DFT results

Compound & Case & Functional & Remark & Result \\
\hline
loss of one I atom from adsorbed SiI₃CH₃ to the surface, forming SiI₂CH₃* and I*, on Si-terminated NbSi₂(101̄2) & - & harmonic transition-state theory on r²SCAN+rVV10//rev-vdW-DF2 & the same calculation in rev-vdW-DF2 missed its lab check on barriers; an adsorbed state has a lower form, perhaps behind a barrier & base-10 logarithm of the forward reaction rate constant in s⁻¹ at 200 °C 9.8; base-10 logarithm of the forward reaction rate constant in s⁻¹ at 300 °C 10.3; base-10 logarithm of the forward reaction rate constant in s⁻¹ at 400 °C 10.6 \\
the reaction MoI2* + H* → MoI* + HI* on Si-terminated tetragonal MoSi2(112) & - & harmonic transition-state theory on optB88-vdW//rev-vdW-DF2 & the same calculation in rev-vdW-DF2 missed its lab check on barriers; the saddle has no imaginary mode on a rigid slab & log10 k_fwd (s⁻¹ per site, unit coverages) at 200 °C -6.4; log10 k_fwd (s⁻¹ per site, unit coverages) at 300 °C -3.0; log10 k_fwd (s⁻¹ per site, unit coverages) at 400 °C -0.6; log10 of the reverse reaction rate per site in s⁻¹ at unit coverages and 300 °C 12.5 \\
reaction Ti(N(CH3)2)2Cl2* → Ti(N(CH3)2)Cl2* + N(CH3)2* on Al-terminated Al3Ti(110) & - & harmonic transition-state theory on optB88-vdW//rev-vdW-DF2 & the same calculation in rev-vdW-DF2 missed its lab check on barriers & base-10 logarithm of the forward reaction rate constant in s⁻¹ at 200 °C 6.9; base-10 logarithm of the forward reaction rate constant in s⁻¹ at 300 °C 8.1; base-10 logarithm of the forward reaction rate constant in s⁻¹ at 400 °C 8.9; log10 of the reverse reaction rate per site in s⁻¹ at unit coverages and 300 °C 5.1; log10 of the reaction probability per incident gas molecule at 300 °C 0.0 \\
dissociation of adsorbed O₂ into 2 O adatoms on Ru(0001) at a Cp coverage of 1.9 nm⁻² & slab cell with a surface area of 1.59 nm² & harmonic transition-state theory on RPBE//rev-vdW-DF2 & an adsorbed state may be short-lived; the saddle is mainly another motion than the bond's breaking & base-10 logarithm of the forward reaction rate constant in s⁻¹ at 200 °C 10.6; base-10 logarithm of the forward reaction rate constant in s⁻¹ at 300 °C 10.9; base-10 logarithm of the forward reaction rate constant in s⁻¹ at 400 °C 11.2 \\
reaction Mo(cyclo[CCHCHCHCH])(Cp)* → Mo(Cp)* + cyclo[CCHCHCHCH]* on Mo(110) & - & harmonic transition-state theory on optB88-vdW//rev-vdW-DF2 & the same calculation in rev-vdW-DF2 missed its lab check on barriers & base-10 logarithm of the forward reaction rate constant in s⁻¹ at 200 °C 2.8; base-10 logarithm of the forward reaction rate constant in s⁻¹ at 300 °C 4.5; base-10 logarithm of the forward reaction rate constant in s⁻¹ at 400 °C 5.7; log10 of the reverse reaction rate per site in s⁻¹ at unit coverages and 300 °C 7.2 \\
the reaction CF3CHO* → CF3CO* + H* on Ir(211) & - & harmonic transition-state theory on RPBE//rev-vdW-DF2 & - & base-10 logarithm of the forward reaction rate constant in s⁻¹ at 200 °C 11.3; base-10 logarithm of the forward reaction rate constant in s⁻¹ at 300 °C 11.7; base-10 logarithm of the forward reaction rate constant in s⁻¹ at 400 °C 11.9; log10 of the reverse reaction rate per site in s⁻¹ at unit coverages and 300 °C 4.9; log10 of the reaction probability per incident gas molecule at 300 °C 0.0 \\
the reaction Hf(NH2)Cl4* → Hf(NH2)Cl3* + Cl* on Hf/N-terminated HfN(100) & - & harmonic transition-state theory on r²SCAN+rVV10//rev-vdW-DF2 & the same calculation in rev-vdW-DF2 missed its lab check on barriers; the program warned about an electronic state & base-10 logarithm of the forward reaction rate constant in s⁻¹ at 200 °C 4.9; base-10 logarithm of the forward reaction rate constant in s⁻¹ at 300 °C 6.3; base-10 logarithm of the forward reaction rate constant in s⁻¹ at 400 °C 7.2; log10 of the reverse reaction rate per site in s⁻¹ at unit coverages and 300 °C 2.1 \\
AlCl₂* → AlCl* + Cl* on Al/Ni-terminated NiAl(110) & - & harmonic transition-state theory on r²SCAN+rVV10//rev-vdW-DF2 & the same calculation in rev-vdW-DF2 missed its lab check on barriers; the saddle has no imaginary mode on a rigid slab & base-10 logarithm of the forward reaction rate constant in s⁻¹ at 200 °C 8.1; base-10 logarithm of the forward reaction rate constant in s⁻¹ at 300 °C 8.8; base-10 logarithm of the forward reaction rate constant in s⁻¹ at 400 °C 9.4; log10 of the reverse reaction rate per site in s⁻¹ at unit coverages and 300 °C 11.7 \\
surface reaction RhCl(CO)₂(ads) + H(ads) → Rh(CO)₂(ads) + HCl(ads) on Rh(211) & - & harmonic transition-state theory on RPBE//rev-vdW-DF2 & probably too high; no saddle, and the path may rise further; a reactant or product has no intact minimum & log10 k_fwd (s⁻¹ per site, unit coverages) at 200 °C -3.8; log10 k_fwd (s⁻¹ per site, unit coverages) at 300 °C -0.5; log10 k_fwd (s⁻¹ per site, unit coverages) at 400 °C 1.7 \\
decomposition SiH₂I* → SiHI* + H* over Si-terminated IrSi(011), indexed with b < a < c & - & harmonic transition-state theory on optB88-vdW//rev-vdW-DF2 & the same calculation in rev-vdW-DF2 missed its lab check on barriers & base-10 logarithm of the forward reaction rate constant in s⁻¹ at 200 °C 11.2; base-10 logarithm of the forward reaction rate constant in s⁻¹ at 300 °C 11.6; base-10 logarithm of the forward reaction rate constant in s⁻¹ at 400 °C 11.8; log10 of the reverse reaction rate per site in s⁻¹ at unit coverages and 300 °C 9.5 \\
reaction SiCl2N(C(CH3)(NCH3))(CH3)* → Me-amd* + SiCl2* on Sc/Si-terminated ScSi(010) (axes c < a < b) & Me-amd: N,N'-dimethylacetamidinate & harmonic transition-state theory on optB88-vdW//rev-vdW-DF2 & the same calculation in rev-vdW-DF2 missed its lab check on barriers; the program warned about an electronic state; further bonds break past the saddle & base-10 logarithm of the forward reaction rate constant in s⁻¹ at 200 °C 11.0; base-10 logarithm of the forward reaction rate constant in s⁻¹ at 300 °C 11.4; base-10 logarithm of the forward reaction rate constant in s⁻¹ at 400 °C 11.6; log10 of the reverse reaction rate per site in s⁻¹ at unit coverages and 300 °C 1.5 \\
H transfer from adsorbed H₂O to adsorbed acac, giving Hacac* + OH*, on Ni(111) & Hacac: acetylacetone (enol), acac: acetylacetonate & harmonic transition-state theory on r²SCAN+rVV10//rev-vdW-DF2 & the same calculation in rev-vdW-DF2 missed its lab check on barriers & log10 k_fwd (s⁻¹ per site, unit coverages) at 200 °C 10.8; log10 k_fwd (s⁻¹ per site, unit coverages) at 300 °C 10.9; log10 k_fwd (s⁻¹ per site, unit coverages) at 400 °C 11.0; log10 of the reverse reaction rate per site in s⁻¹ at unit coverages and 300 °C 12.0 \\
loss of one F atom from adsorbed SiFI₂ to the surface, forming SiI₂* and F*, on Si-terminated TaSi₂(101̄2) & - & harmonic transition-state theory on optB88-vdW//rev-vdW-DF2 & the same calculation in rev-vdW-DF2 missed its lab check on barriers & base-10 logarithm of the forward reaction rate constant in s⁻¹ at 200 °C 6.6; base-10 logarithm of the forward reaction rate constant in s⁻¹ at 300 °C 7.7; base-10 logarithm of the forward reaction rate constant in s⁻¹ at 400 °C 8.4; log10 of the reverse reaction rate per site in s⁻¹ at unit coverages and 300 °C 10.0 \\
H₂O* → OH* + H* on Al/Ir-terminated IrAl(110) & - & harmonic transition-state theory on rev-vdW-DF2 & this method missed its lab check on barriers & base-10 logarithm of the forward reaction rate constant in s⁻¹ at 200 °C 8.7; base-10 logarithm of the forward reaction rate constant in s⁻¹ at 300 °C 9.3; base-10 logarithm of the forward reaction rate constant in s⁻¹ at 400 °C 9.8; log10 of the reverse reaction rate per site in s⁻¹ at unit coverages and 300 °C 3.4; log10 of the reaction probability per incident gas molecule at 300 °C -1.1 \\
PF₃* → PF₂* + F* on Ru/Si-terminated RuSi(110) with the CsCl structure & - & harmonic transition-state theory on optB88-vdW//rev-vdW-DF2 & the same calculation in rev-vdW-DF2 missed its lab check on barriers & base-10 logarithm of the forward reaction rate constant in s⁻¹ at 200 °C 1.5; base-10 logarithm of the forward reaction rate constant in s⁻¹ at 300 °C 3.5; base-10 logarithm of the forward reaction rate constant in s⁻¹ at 400 °C 4.9; log10 of the reverse reaction rate per site in s⁻¹ at unit coverages and 300 °C 2.6; log10 of the reaction probability per incident gas molecule at 300 °C -0.6 \\
the reaction Al(C2H5)(acac)* → Al(acac)* + C2H5* on Al-terminated θ-CuAl2(001) & acac: acetylacetonate & harmonic transition-state theory on rev-vdW-DF2 & this method missed its lab check on barriers & base-10 logarithm of the forward reaction rate constant in s⁻¹ at 200 °C 0.8; base-10 logarithm of the forward reaction rate constant in s⁻¹ at 300 °C 2.9; base-10 logarithm of the forward reaction rate constant in s⁻¹ at 400 °C 4.4 \\
loss of one H atom from adsorbed SiH₂Cl₂ to the surface, forming SiHCl₂* and H*, on Si-terminated CoSi₂(111) & - & harmonic transition-state theory on RPBE//rev-vdW-DF2 & the saddle is mainly another motion than the bond's breaking; the reactant is unbound in this method, so this means little & base-10 logarithm of the forward reaction rate constant in s⁻¹ at 200 °C 8.7; base-10 logarithm of the forward reaction rate constant in s⁻¹ at 300 °C 9.3; base-10 logarithm of the forward reaction rate constant in s⁻¹ at 400 °C 9.7 \\
dissociation of adsorbed CHOH into adsorbed COH and an adsorbed H atom on Al-terminated γ-TiAl(110) & - & harmonic transition-state theory on r²SCAN+rVV10//rev-vdW-DF2 & the same calculation in rev-vdW-DF2 missed its lab check on barriers; the slab's lower magnetic state isn't used & base-10 logarithm of the forward reaction rate constant in s⁻¹ at 200 °C 11.1; base-10 logarithm of the forward reaction rate constant in s⁻¹ at 300 °C 11.5; base-10 logarithm of the forward reaction rate constant in s⁻¹ at 400 °C 11.7; log10 of the reverse reaction rate per site in s⁻¹ at unit coverages and 300 °C 5.3 \\
H₂(ads) + O(ads) → OH(ads) + H(ads) on Si-terminated Mo₃Si(110) & - & harmonic transition-state theory on optB88-vdW//rev-vdW-DF2 & the same calculation in rev-vdW-DF2 missed its lab check on barriers & log10 k_fwd (s⁻¹ per site, unit coverages) at 200 °C 7.6; log10 k_fwd (s⁻¹ per site, unit coverages) at 300 °C 8.5; log10 k_fwd (s⁻¹ per site, unit coverages) at 400 °C 9.1; log10 of the reverse reaction rate per site in s⁻¹ at unit coverages and 300 °C 10.2 \\
loss of one H atom from adsorbed CH₃C(CH)OH to the surface, forming CH₃C(CH)O* and H*, on Al-terminated RuAl(100) & - & harmonic transition-state theory on optB88-vdW//rev-vdW-DF2 & the same calculation in rev-vdW-DF2 missed its lab check on barriers & base-10 logarithm of the forward reaction rate constant in s⁻¹ at 200 °C 9.7; base-10 logarithm of the forward reaction rate constant in s⁻¹ at 300 °C 10.2; base-10 logarithm of the forward reaction rate constant in s⁻¹ at 400 °C 10.5; log10 of the reverse reaction rate per site in s⁻¹ at unit coverages and 300 °C -0.1 \\
cyclo[CCCHCHCH]* isomerization to CHCHCHCC* over Si-terminated PtSi(011) (indexed with b < a < c) & - & harmonic transition-state theory on RPBE//rev-vdW-DF2 & - & base-10 logarithm of the forward reaction rate constant in s⁻¹ at 200 °C -14.4; base-10 logarithm of the forward reaction rate constant in s⁻¹ at 300 °C -9.6; base-10 logarithm of the forward reaction rate constant in s⁻¹ at 400 °C -6.2 \\
OH_ads → H_ads + O_ads on TiN(100), N/Ti-terminated & - & harmonic transition-state theory on optB88-vdW//rev-vdW-DF2 & the same calculation in rev-vdW-DF2 missed its lab check on barriers & base-10 logarithm of the forward reaction rate constant in s⁻¹ at 200 °C 1.0; base-10 logarithm of the forward reaction rate constant in s⁻¹ at 300 °C 2.9; base-10 logarithm of the forward reaction rate constant in s⁻¹ at 400 °C 4.2; log10 of the reverse reaction rate per site in s⁻¹ at unit coverages and 300 °C 6.2 \\
the reaction SiBrCl* → SiBr* + Cl* on Si-terminated C49-TiSi2(021) (axes a < c < b) & - & harmonic transition-state theory on r²SCAN+rVV10//rev-vdW-DF2 & the same calculation in rev-vdW-DF2 missed its lab check on barriers & base-10 logarithm of the forward reaction rate constant in s⁻¹ at 200 °C 6.1; base-10 logarithm of the forward reaction rate constant in s⁻¹ at 300 °C 7.1; base-10 logarithm of the forward reaction rate constant in s⁻¹ at 400 °C 7.9; log10 of the reverse reaction rate per site in s⁻¹ at unit coverages and 300 °C 0.7 \\
C₂H₅* → C₂H₄* + H* on the Si-terminated tetragonal WSi₂(112) surface & - & harmonic transition-state theory on optB88-vdW//rev-vdW-DF2 & the same calculation in rev-vdW-DF2 missed its lab check on barriers & base-10 logarithm of the forward reaction rate constant in s⁻¹ at 200 °C -5.5; base-10 logarithm of the forward reaction rate constant in s⁻¹ at 300 °C -2.3; base-10 logarithm of the forward reaction rate constant in s⁻¹ at 400 °C -0.1; log10 of the reverse reaction rate per site in s⁻¹ at unit coverages and 300 °C 0.0 \\